At the r²SCAN level, the (10-11) surface of Au2AgSn4 (space group R-3m) (3.9 Å film) shows an electronic density of states near the Fermi level (within about 0.2 eV) of 0.509 states/eV per atom.
According to r²SCAN, a neutral native lead interstitial in cesium lead tin telluride (Cs2PbSn2Te4) (space group C2/m, No. 12) (27-atom supercell, elemental reference states) has an energy of formation of 1.30 eV.
At the GGA-PBEsol level, a neutral sulfur-site vacancy (site 2 of 3) in iron manganese sulfide (FeMn2S4) (space group Cm, No. 8) (supercell of 28 atoms) shows an electronic density of states near the Fermi level (within about 0.4 eV) of 0.722 states/eV per atom, a spin polarization around the Fermi energy of -2.65 %, a net μ_spin per cell of 0.914 μ_B and a max. atomic spin moment ms of 3.892 μ_B.
According to MACE-MPA-0 (machine-learned potential), NaBa2Sr2Ta3O12 (space group Fmmm, No. 69) has an ω_max(Γ) of the simulation cell of 793.8 cm⁻¹.
At the LDA level, a substitutional antimony impurity at the selenium site in Ag3NO3Se (space group R3c, No. 161) (1 of 4 replaced) (remark: doubtful: it includes the strain energy of another functional's geometry) shows a substitution energy of -0.80 eV.
According to r²SCAN, Rb3TlLa2In2O8 (space group C2/m, No. 12) (remark: doubtful) has an electron band mass of 0.35 m_0.
According to GGA-PBEsol, a substitutional lithium impurity at the titanium site in B11 TiAu (1 of 16 replaced) has an electronic density of states near the Fermi level (within about 0.4 eV) of 0.706 states/eV per atom.
At the GGA-PBEsol level, La2YLuO4Te2 (space group Amm2, No. 38) shows a volume per atom of 19.8 Å^3/atom.